Calculated properties

1. dissociation of adsorbed CH₃C(CH₃)NCH into CH₃C(CH₂)NCH* and H* on Si-terminated CoSi₂(111): rev-vdW-DF2 transition-state C–H bond length for the bond being broken 1.66 angstrom, absolute value of the transition-state imaginary frequency, frozen slab 1016 cm⁻¹, Q_ads^TS (Bader, net) -1.32 e, ZPE difference between transition state and initial state -0.20 eV
2. a-TiO₂ with a surface OH coverage of 4.1 per nm², reaction O-H* + MoO2Cl2 → O-MoO2Cl* + HCl at a full inhibitor layer of bis(dimethylamino)dimethylsilane (bound by SiMe2(NMe2)2 + H* → SiC4H12N* + C2H7N; 2.0 per nm²), in-plane cell area 1.46 nm²: optB88-vdW//r2SCAN+rVV10 (remark: not checked against measurements; one patch of a glass that a learned potential made) transition-state energy relative to the separated reactants 0.03 eV, ETS − EIS, with the adsorbed state as initial state (IS) 1.21 eV, ETS(inhibited) − ETS(uninhibited), each at its best site 0.81 eV, reaction energy to the adsorbed products, relative to the separated reactants -0.45 eV, energy of the separated products relative to the separated reactants -0.10 eV
3. gaseous IrFCl3⁻, triplet, anion of: trichlorofluoroiridium: PBE0-D3(BJ)//ωB97X-D3(BJ) (remark: the singlet is spin-contaminated, so the true gap is probably about twice this) singlet–triplet splitting ΔEST (singlet minus triplet, no ZPE) 0.29 eV
4. dissociation of an isolated SiHFI₂ molecule into SiHFI and I⁻ upon capture of a free electron: CCSD(T)//ωB97X-D3(BJ) (remark: not checked against measurements) thermodynamic threshold energy at 0 K 0.18 eV